{"formula": "Mg2Hf5Zr3Zn2", "sg": "Imm2", "xc": "PET-OMat-S (machine-learned potential)", "bulk modulus [GPa]": 73}
{"formula": "Ca3La3As2PS3", "sg": "Cm", "xc": "HISS", "bulk modulus [GPa]": 62}
{"formula": "ordered YGa0.5Al0.5", "sg": "P4/mmm", "xc": "DFT-HSE06", "bulk modulus [GPa]": 66}
{"formula": "Cd5ZnSe4Te2", "sg": "Cm", "xc": "PET-MAD-S 1.6+D3(BJ) (machine-learned potential)", "bulk modulus [GPa]": 47}
{"formula": "CaMn2NAs", "sg": "Cmcm", "xc": "PET-OMat-S (machine-learned potential)", "remark": "not the ground state", "bulk modulus [GPa]": 118}
{"formula": "Y2TiInN", "sg": "P4/mmm", "xc": "DFT-PBEsol", "bulk modulus [GPa]": 105}
{"formula": "IrCuAl2", "sg": "P63mc", "xc": "MACE-MPA-0 (machine-learned potential)", "bulk modulus [GPa]": 148}
{"formula": "NaAuCdSiS2Se2", "sg": "P1", "xc": "PET-MAD-S 1.6 (machine-learned potential)", "bulk modulus [GPa]": 32}
{"formula": "Ti2CoAl3", "sg": "P4/mmm", "xc": "HISS", "bulk modulus [GPa]": 143}
{"formula": "VRu3", "sg": "Pm-3m", "xc": "DFT-PBEsol", "bulk modulus [GPa]": 306}
{"formula": "Cs5AuO2S", "sg": "P4/mmm", "xc": "DFT-PBEsol", "bulk modulus [GPa]": 23}
{"formula": "Ta5NbCd3Ag", "sg": "Amm2", "xc": "PET-MAD-S 1.6 (machine-learned potential)", "bulk modulus [GPa]": 131}
{"formula": "YSeO", "sg": "Cmce", "xc": "SevenNet-l3i5 (machine-learned potential)", "bulk modulus [GPa]": 82}
{"formula": "TaNbWMo", "sg": "P4mm", "xc": "DFT-HSE06", "bulk modulus [GPa]": 250}
{"formula": "Ca4PNBr2", "sg": "P2/m", "xc": "DFT-PBEsol", "bulk modulus [GPa]": 47}
{"formula": "CuAgCdSnS2Te2", "sg": "C2", "xc": "rev-vdW-DF2", "bulk modulus [GPa]": 47}
{"formula": "WRuCoCu", "sg": "Pmmm", "xc": "PET-OMat-S (machine-learned potential)", "bulk modulus [GPa]": 242}
{"formula": "CsRbAu2H6", "sg": "I-4m2", "xc": "DFT-PBEsol", "bulk modulus [GPa]": 16}
{"formula": "HgTl", "sg": "Pm-3m", "xc": "DFT-PBEsol", "bulk modulus [GPa]": 37}
{"formula": "CsLiZnO2", "sg": "P3m1", "xc": "MACE-MPA-0 (machine-learned potential)", "bulk modulus [GPa]": 59}
{"formula": "Li2CaCl2Br2", "sg": "Cmmm", "xc": "DFT-PBEsol", "bulk modulus [GPa]": 22}
{"formula": "CsAgLi2Sn2S4", "sg": "Cm", "xc": "MACE-MPA-0 (machine-learned potential)", "bulk modulus [GPa]": 8}
{"formula": "TiV2Mn3", "sg": "P4/mmm", "xc": "DFT-PBEsol", "bulk modulus [GPa]": 234}
{"formula": "Nb3Se", "sg": "Pm-3n", "xc": "DFT-r2SCAN", "bulk modulus [GPa]": 167}